{"formula": "Al2GaIn2Sb5(1 0 0) surface", "sg": "I-4m2, #119", "case": "6.7 Å slab", "xc": "PBEsol+D3", "remark": "doubtful: the gap is so narrow that the bands may be crossed or inverted", "calculated band gap [eV]": 0.07}